formula	symmetry	case	theory	work function [eV]
Sn₃NiRu₂Sc₃	P6̄2m	(101̄0) slab, thickness t = 6.4 Å	DFT-PBEsol	3.85